[r2SCAN + SOC] CuSi2P3 (space group Imm2) (remark: The undoped crystal's own electrons and holes change the coefficient by 10 μV/K or more up to 10²⁰ per cm³ at 300 K, up to 10²⁰ at 600 K and up to 10²⁰ at 900 K, and the second set's often at heavier doping and lower temperature too. Those values, of which some even have their sign reversed, hang on the overlap, and on giving electrons and holes the same relaxation time. r2SCAN can close a real gap. HSE06 gives these bands a gap of 0.27 eV): intrinsic charge-carrier density (ni, 300 K) = 4.9e+19 per cm³, intrinsic charge-carrier density (ni, 600 K) = 1e+20 per cm³, intrinsic charge-carrier density (ni, 900 K) = 1.6e+20 per cm³
[r2SCAN + SOC] HgTiO3 (space group R-3c): intrinsic charge-carrier density (ni, 900 K) = 2.7e+15 per cm³
[r2SCAN + SOC] AuSeO3 (space group P-1) (remark: The undoped crystal's own electrons and holes change the coefficient by 10 μV/K or more up to 10¹⁸ per cm³ at 900 K, and the second set's often at heavier doping and lower temperature too. Those values hang on the gap, and on giving electrons and holes the same relaxation time. r2SCAN usually makes a gap too narrow. HSE06 gives these bands a gap of 2.17 eV): intrinsic charge-carrier density (ni, 600 K) = 5.2e+15 per cm³, intrinsic charge-carrier density (ni, 900 K) = 5.9e+17 per cm³
[HSE06 + SOC] La3Si3Cl2 (space group C2/m): intrinsic charge-carrier density (ni, 300 K) = 2.7e+21 per cm³, intrinsic charge-carrier density (ni, 600 K) = 2.7e+21 per cm³, intrinsic charge-carrier density (ni, 900 K) = 2.7e+21 per cm³
[r2SCAN + SOC] BaPd2P2 (space group P4/mmm) (remark: The undoped crystal's own electrons and holes change the coefficient by 10 μV/K or more up to 10²¹ per cm³ at 300 K, up to 10²¹ at 600 K and up to 10²¹ at 900 K, and the second set's often at heavier doping and lower temperature too. Those values, of which some even have their sign reversed, hang on the overlap, and on giving electrons and holes the same relaxation time. r2SCAN can close a real gap): intrinsic charge-carrier density (ni, 300 K) = 4.9e+21 per cm³, intrinsic charge-carrier density (ni, 600 K) = 4.9e+21 per cm³, intrinsic charge-carrier density (ni, 900 K) = 4.9e+21 per cm³
[HSE06 + SOC] HgS (space group P63/m): intrinsic charge-carrier density (ni, 600 K) = 1.8e+16 per cm³, intrinsic charge-carrier density (ni, 900 K) = 3.1e+17 per cm³
[r2SCAN + SOC] CuNbF6 (space group Fm-3m) (remark: The undoped crystal's own electrons and holes change the coefficient by 10 μV/K or more up to 10¹⁹ per cm³ at 600 K and up to 10²⁰ at 900 K, and the second set's often at heavier doping and lower temperature too. Those values hang on the gap, and on giving electrons and holes the same relaxation time. r2SCAN usually makes a gap too narrow. HSE06 gives these bands a gap of 1.89 eV): intrinsic charge-carrier density (ni, 300 K) = 8.5e+15 per cm³, intrinsic charge-carrier density (ni, 600 K) = 1.2e+19 per cm³, intrinsic charge-carrier density (ni, 900 K) = 1.5e+20 per cm³
[r2SCAN + SOC] Au2O3 (space group Fdd2) (remark: The undoped crystal's own electrons and holes change the coefficient by 10 μV/K or more up to 10¹⁸ per cm³ at 900 K, and the second set's often at heavier doping and lower temperature too. Those values hang on the gap, and on giving electrons and holes the same relaxation time. r2SCAN usually makes a gap too narrow. HSE06 gives these bands a gap of 2.47 eV): intrinsic charge-carrier density (ni, 900 K) = 2.6e+17 per cm³
[r2SCAN + SOC] AgAlSiTe4 (space group I-4): intrinsic charge-carrier density (ni, 600 K) = 4.1e+14 per cm³, intrinsic charge-carrier density (ni, 900 K) = 4.6e+16 per cm³
[HSE06 + SOC] Ba2MgAs2 (space group Cmc21): intrinsic charge-carrier density (ni, 900 K) = 1.1e+16 per cm³
[HSE06 + SOC] Si-I: intrinsic charge-carrier density (ni, 600 K) = 1.4e+15 per cm³, intrinsic charge-carrier density (ni, 900 K) = 1.1e+17 per cm³
[r2SCAN + SOC] As2Se2S (space group R3m) (remark: The undoped crystal's own electrons and holes change the coefficient by 10 μV/K or more up to 10¹⁸ per cm³ at 600 K and up to 10¹⁹ at 900 K, and the second set's often at heavier doping and lower temperature too. Those values hang on the gap, and on giving electrons and holes the same relaxation time. r2SCAN usually makes a gap too narrow. HSE06 gives these bands a gap of 0.97 eV): intrinsic charge-carrier density (ni, 600 K) = 9.6e+16 per cm³, intrinsic charge-carrier density (ni, 900 K) = 2.3e+18 per cm³
[r2SCAN + SOC] In2Te5 (space group I4/m) (remark: The undoped crystal's own electrons and holes change the coefficient by 10 μV/K or more up to 10¹⁸ per cm³ at 900 K, and the second set's often at heavier doping and lower temperature too. Those values hang on the gap, and on giving electrons and holes the same relaxation time. r2SCAN usually makes a gap too narrow. HSE06 gives these bands a gap of 1.45 eV): intrinsic charge-carrier density (ni, 600 K) = 1.7e+15 per cm³, intrinsic charge-carrier density (ni, 900 K) = 1.6e+17 per cm³
[r2SCAN + SOC] RbCu2TaTe4 (space group Ama2) (remark: The undoped crystal's own electrons and holes change the coefficient by 10 μV/K or more up to 10¹⁸ per cm³ at 900 K, and the second set's often at heavier doping and lower temperature too. Those values hang on the gap, and on giving electrons and holes the same relaxation time. r2SCAN usually makes a gap too narrow. HSE06 gives these bands a gap of 1.70 eV): intrinsic charge-carrier density (ni, 900 K) = 1.3e+17 per cm³
[HSE06 + SOC] Bi4MgO8 (space group P-1): intrinsic charge-carrier density (ni, 900 K) = 8.5e+15 per cm³
[HSE06 + SOC] SnGe3Te4 (space group R3m): intrinsic charge-carrier density (ni, 300 K) = 6.8e+16 per cm³, intrinsic charge-carrier density (ni, 600 K) = 1.4e+18 per cm³, intrinsic charge-carrier density (ni, 900 K) = 6.7e+18 per cm³